Task: estimate the HISS result for NbNiO₄ (110) (I4₁md) (film 9.3 angstroms in thickness).
Answer: ionization energy 9.11 eV

Task: estimate the DFT (PBEsol) result for pseudobrookite TiSc₂O₅ (001) (film 20.0 angstroms in thickness).
Answer: ionization energy 7.40 eV

Q: What does hybrid DFT (HSE06) give for BiVO₃ (100) (Pnma) (film 11.2 angstroms in thickness) (remark: doubtful: this k-mesh is coarse for a metal)?
A: The ionization energy is 4.93 eV.

Task: estimate the hybrid DFT (HSE06) result for In₂AgTe₃I (010) (Cm) (film 6.7 angstroms in thickness).
Answer: ionization energy 5.41 eV

Task: estimate the rev-vdW-DF2 result for Sn₂CaS₃ (110) (I4/mmm) (film 8.6 angstroms in thickness).
Answer: ionization energy 4.16 eV

Task: estimate the HISS result for a Se atom occupying a Br lattice site in a sheet of CaOBr (1 in every 8 substituted) (remark: doubtful).
Answer: ionization energy 7.81 eV

Task: estimate the HISS result for the (010) surface of CdHg2Se3 (Cc) (13.0 Å film).
Answer: ionization energy 6.13 eV

Q: What does DFT (PBEsol) give for GaInP₂ (112̄0) (R3̄m) (film 6.0 angstroms in thickness)?
A: The ionization energy is 4.83 eV.

Task: estimate the hybrid DFT (HSE06) result for In₄PAs₃ (010) (Cm) (film 6.4 angstroms in thickness).
Answer: ionization energy 5.38 eV

Task: estimate the HSEsol+SOC result for Bi₃ScS₆ (010) (P2₁/m) (film 7.7 angstroms in thickness).
Answer: ionization energy 5.97 eV

Q: What does TM give for the (101) surface of α-TeO2 (P41212) (12.2 Å film)?
A: The ionization energy is 6.14 eV.

Task: estimate the DFT (r2SCAN) result for the (11-20) surface of CsLaTe2 (R-3m) (4.7 Å film).
Answer: ionization energy 4.99 eV

Q: What does HSE03 give for Pb₃SeTe₂ (100) (Pmmn) (film 8.9 angstroms in thickness)?
A: The ionization energy is 4.91 eV.

Task: estimate the rVV10 result for a two-dimensional structure of lizardite-1T (Mg₃H₄Si₂O₉) (1L) (remark: doubtful).
Answer: ionization energy 4.48 eV

Q: What does DFT (r2SCAN) give for a two-dimensional structure of W₂Se₃Te (remark: doubtful)?
A: The ionization energy is 5.28 eV.

Task: estimate the hybrid DFT (HSE06) result for NbVO₄ (001) (I4₁/a) (film 7.6 angstroms in thickness).
Answer: ionization energy 6.25 eV

Q: What does DFT (LDA) give for the (11-20) surface of Ba2SnTe3 (P-3m1) (4.8 Å film)?
A: The ionization energy is 4.15 eV.

Task: estimate the HSE06+D3 result for a sheet of MgVI4 (P2/m) (2 layers).
Answer: ionization energy 6.34 eV

Task: estimate the HISS result for a Cl atom occupying a S lattice site in a sheet of SrS₂O₆ (x_Cl = 7.14%).
Answer: ionization energy 7.63 eV

Q: What does HISS+SOC give for CuBaBSe₃ (001) (C2/m) (film 7.1 angstroms in thickness)?
A: The ionization energy is 5.12 eV.

Task: estimate the DFT (PBEsol) result for GaBiO₃ (001) (Pcca) (film 9.9 angstroms in thickness).
Answer: ionization energy 4.56 eV

Q: What does hybrid DFT (HSE06) give for a two-dimensional structure of Ga₂Fe₂S₅ (P3̄m1) (2 monolayers) (remark: not the ground state; doubtful: the cells may be in different spin or electronic states, so their differences needn't come from the stated change)?
A: The ionization energy is 4.95 eV.

Task: estimate the r2SCAN+D3(BJ)-ATM result for a sheet of HfSe3.
Answer: ionization energy 5.59 eV

Task: estimate the MVS result for K₂Rb₂OBr₂ (100) (I4/mmm) (film 10.3 angstroms in thickness).
Answer: ionization energy 2.65 eV

Task: estimate the HISS+SOC result for ScBaTe₃ (001) (C2/m) (film 8.1 angstroms in thickness).
Answer: ionization energy 5.13 eV

Task: estimate the HLE17 result for a sheet of CrSCl (P3m1) (3 layers) (remark: doubtful).
Answer: ionization energy 7.93 eV

Q: What does rev-vdW-DF2 give for a sheet of InSiS3 (P-31m) (1 layer)?
A: The ionization energy is 6.55 eV.

Q: What does r2SCAN+D3(BJ) give for a two-dimensional structure of Sr₂TeBr₂ (R3̄m) (3 monolayers)?
A: The ionization energy is 6.13 eV.

Q: What does HISS give for a neutral Br vacancy defect in a sheet of H₃OBr (35 atoms per supercell) (remark: doubtful)?
A: The ionization energy is 4.53 eV.

Task: estimate the DFT (r2SCAN) result for SrLi₂AsH (100) (Cmcm) (film 8.4 angstroms in thickness).
Answer: ionization energy 3.86 eV

Q: What does DFT (r2SCAN) give for ZnCd₂Mg₂S₅ (010) (Cm) (film 4.0 angstroms in thickness)?
A: The ionization energy is 6.57 eV.

Task: estimate the DFT (PBEsol) result for Pb₃S₂Se (010) (C2/c) (film 19.0 angstroms in thickness).
Answer: ionization energy 4.36 eV